Simulation summary

crystal, symmetry, theory, remark, result
GaPt2SrGe, P4/nmm, PET-OMat-S (machine-learned potential), -, elastic stiffness c11 128.2 GPa; elastic stiffness c12 55.46 GPa; elastic stiffness c13 89.89 GPa; elastic stiffness c33 133.3 GPa; elastic stiffness c44 35.79 GPa
AlAg3La, I4mm, PET-OMAD-S (machine-learned potential), doubtful: it relaxed to a cell whose proportions differ from the given one's by over 8%, elastic stiffness c11 71.93 GPa; elastic stiffness c12 75.84 GPa; elastic stiffness c13 71.75 GPa; elastic stiffness c33 106.5 GPa; elastic stiffness c44 25.11 GPa
BiSn2Ga2, P4/mbm, PET-OMAD-S (machine-learned potential), -, elastic stiffness c11 49.68 GPa; elastic stiffness c12 57.46 GPa; elastic stiffness c13 38.64 GPa; elastic stiffness c33 76.11 GPa; elastic stiffness c44 8.74 GPa
Ca4Sn2N, I41/amd, PET-OMAD-S (machine-learned potential), doubtful: the cell is unstable against strain in DFT, elastic stiffness c11 94.61 GPa; elastic stiffness c12 24.20 GPa; elastic stiffness c13 28.68 GPa; elastic stiffness c33 75.96 GPa; elastic stiffness c44 -58.00 GPa
CrMn2GeN, I4/mcm, r2SCAN meta-GGA, doubtful, elastic stiffness c11 235.8 GPa; elastic stiffness c12 18.72 GPa; elastic stiffness c13 27.92 GPa; elastic stiffness c33 193.9 GPa; elastic stiffness c44 -16.69 GPa
Rb2HgGeSe4, I-4, PET-OMat-S (machine-learned potential), doubtful: the cell is unstable against strain in DFT, elastic stiffness c11 35.33 GPa; elastic stiffness c12 22.62 GPa; elastic stiffness c13 14.55 GPa; elastic stiffness c33 18.58 GPa; elastic stiffness c44 8.06 GPa
TiTa5Ge3, R3, r2SCAN meta-GGA, doubtful: the cell is unstable against strain in DFT, elastic stiffness c11 173.8 GPa; elastic stiffness c12 143.3 GPa; elastic stiffness c13 146.6 GPa; elastic stiffness c33 262.1 GPa; elastic stiffness c44 70.88 GPa
ordered Sn0.8Ge0.2Se, I4, MACE-MPA-0 (machine-learned potential), -, elastic stiffness c11 97.35 GPa; elastic stiffness c12 28.37 GPa; elastic stiffness c13 14.52 GPa; elastic stiffness c33 93.77 GPa; elastic stiffness c44 -4.33 GPa
GaNbZr, P4/nmm, SevenNet-l3i5 (machine-learned potential), -, elastic stiffness c11 134.2 GPa; elastic stiffness c12 140.2 GPa; elastic stiffness c13 98.50 GPa; elastic stiffness c33 218.2 GPa; elastic stiffness c44 36.01 GPa
SnGe4C, I-4m2, DFT (PBEsol), doubtful: the cell is unstable against strain in DFT, elastic stiffness c11 65.53 GPa; elastic stiffness c12 107.2 GPa; elastic stiffness c13 57.45 GPa; elastic stiffness c33 117.0 GPa; elastic stiffness c44 46.44 GPa
SnAgSb, F-43m, MACE-MPA-0 (machine-learned potential), -, elastic stiffness c11 68.30 GPa; elastic stiffness c12 44.43 GPa; elastic stiffness c44 0.30 GPa
AuPd2RhMg4, R-3m, PET-OMat-S (machine-learned potential), doubtful: the cell is unstable against strain in DFT, elastic stiffness c11 155.4 GPa; elastic stiffness c12 77.98 GPa; elastic stiffness c13 55.08 GPa; elastic stiffness c33 171.8 GPa; elastic stiffness c44 15.89 GPa
La4In3, R-3, SevenNet-l3i5 (machine-learned potential), -, elastic stiffness c11 51.88 GPa; elastic stiffness c12 34.43 GPa; elastic stiffness c13 34.36 GPa; elastic stiffness c33 54.49 GPa; elastic stiffness c44 4.46 GPa
SnCd3Se4, I-42m, DFT (PBEsol), doubtful: the cell is unstable against strain in DFT, elastic stiffness c11 54.31 GPa; elastic stiffness c12 43.24 GPa; elastic stiffness c13 42.67 GPa; elastic stiffness c33 53.83 GPa; elastic stiffness c44 -6.97 GPa
In3PdRh2Zr3, P-62m, SevenNet-l3i5 (machine-learned potential), -, elastic stiffness c11 123.0 GPa; elastic stiffness c12 197.2 GPa; elastic stiffness c13 119.3 GPa; elastic stiffness c33 128.6 GPa; elastic stiffness c44 31.28 GPa; max. Γ phonon freq. (computed cell) 198.7 1/cm
AlCr4Nb5, P4/mmm, SevenNet-0 (machine-learned potential), -, elastic stiffness c11 279.7 GPa; elastic stiffness c12 161.5 GPa; elastic stiffness c13 162.8 GPa; elastic stiffness c33 246.5 GPa; elastic stiffness c44 -29.47 GPa